Simulation summary

derived from VASP (r2SCAN) and from the RPA on formation and cohesion (on r2SCAN's orbitals) predicts that MnSc2N3 (C2/m) has a RPA correction to the DFT formation energy of 0.11 eV per atom.